Crystal	Symmetry	Case	Method	Remark	Result
SrBi₂O₆	P-31m	Nb-for-Bi substitution, doped with 16.7% niobium	PBEsol	-	onset of strong absorption (10 per μm) 2.519 eV; reflectance at 589 nm 19.39 %; refractive index at 589 nm 2.568; extinction coefficient at 589 nm 0.110; extinction coefficient at 193 nm 0.572
BaTiAsPO₈	P3	-	HSE12s	-	onset of strong absorption (10 per μm) 5.130 eV; reflectance at 589 nm 8.623 %; refractive index at 589 nm 1.831; extinction coefficient at 589 nm 0.000; refractive index at 193 nm 1.540; extinction coefficient at 193 nm 0.458
Na3AsS4	Pmn21	-	revTPSS	-	onset of strong absorption (10 per μm) 3.205 eV; reflectance at 589 nm 12.85 %; refractive index at 589 nm 2.118; extinction coefficient at 589 nm 0.000; refractive index at 193 nm 2.584; extinction coefficient at 193 nm 1.326
ZrS	I4₁md	-	HSE03	-	onset of strong absorption (10 per μm) 0.948 eV; reflectance at 589 nm 49.21 %; refractive index at 589 nm 3.312; extinction coefficient at 589 nm 2.737; refractive index at 193 nm 2.181; extinction coefficient at 193 nm 1.765
Mg₄ZnSTe₂Se₂	P1	-	r2SCAN	-	onset of strong absorption (10 per μm) 3.826 eV; reflectance at 589 nm 17.17 %; refractive index at 589 nm 2.415; extinction coefficient at 589 nm 0.000; refractive index at 193 nm 2.185; extinction coefficient at 193 nm 1.811
ZnAs2	Pna21	-	HSE06	-	onset of strong absorption (10 per μm) 2.273 eV; reflectance at 589 nm 35.84 %; refractive index at 589 nm 3.981; extinction coefficient at 589 nm 0.096; refractive index at 193 nm 1.774; extinction coefficient at 193 nm 2.629
Sn₄Hg₂S₃Te₃	Pm	-	evGW0@r²SCAN	-	onset of strong absorption (10 per μm) 1.456 eV; reflectance at 589 nm 50.96 %; refractive index at 589 nm 4.299; extinction coefficient at 589 nm 2.643; refractive index at 193 nm 1.308; extinction coefficient at 193 nm 1.761
La₃AuO₆	P2/m	-	r2SCAN	-	onset of strong absorption (10 per μm) 3.489 eV; reflectance at 589 nm 16.56 %; refractive index at 589 nm 2.372; extinction coefficient at 589 nm 0.001; refractive index at 193 nm 2.292; extinction coefficient at 193 nm 0.998
BaSrTa2N2O4	Cm	-	PBEsol	-	onset of strong absorption (10 per μm) 1.905 eV; reflectance at 589 nm 26.49 %; refractive index at 589 nm 2.982; extinction coefficient at 589 nm 0.608; refractive index at 193 nm 1.938; extinction coefficient at 193 nm 1.067
ordered In₀.₂Ga₀.₈Sb	Imm2	-	evGW0@r²SCAN	-	onset of strong absorption (10 per μm) 2.037 eV; reflectance at 589 nm 41.40 %; refractive index at 193 nm 1.012; extinction coefficient at 193 nm 2.650
RbAlS2	C2/c	-	HSE12s	-	onset of strong absorption (10 per μm) 5.381 eV; reflectance at 589 nm 10.07 %; refractive index at 589 nm 1.929; extinction coefficient at 589 nm 0.000; refractive index at 193 nm 2.824; extinction coefficient at 193 nm 0.800
LiRhSe₂	P-3m1	neutral Ar interstitial, supercell of 36 atoms	PBEsol	-	onset of strong absorption (10 per μm) 0.825 eV; reflectance at 589 nm 44.96 %; extinction coefficient at 589 nm 2.262; refractive index at 193 nm 1.917
Mn₃WO₆	R-3	-	r²SCAN+rVV10	not the ground state	onset of strong absorption (10 per μm) 1.438 eV; reflectance at 589 nm 22.84 %; refractive index at 589 nm 2.193; extinction coefficient at 589 nm 1.083; refractive index at 193 nm 2.103; extinction coefficient at 193 nm 0.976
Mg3ZnHf4N8	C2	-	HSE06	-	onset of strong absorption (10 per μm) 4.668 eV; reflectance at 589 nm 15.68 %; refractive index at 589 nm 2.311; extinction coefficient at 589 nm 0.000; refractive index at 193 nm 2.799; extinction coefficient at 193 nm 1.337
Ga₂AlIn₃N₆	P1	-	evGW@r²SCAN	-	onset of strong absorption (10 per μm) 3.026 eV; reflectance at 589 nm 19.67 %; refractive index at 589 nm 2.541; extinction coefficient at 589 nm 0.338; refractive index at 193 nm 2.585; extinction coefficient at 193 nm 1.063
CuGa₂AsS₂	I-4m2	In-for-Ga substitution, 1/10 substitution	PBEsol	-	onset of strong absorption (10 per μm) 1.542 eV; reflectance at 589 nm 30.64 %; refractive index at 589 nm 3.361; extinction coefficient at 589 nm 0.605; refractive index at 193 nm 1.632; extinction coefficient at 193 nm 2.507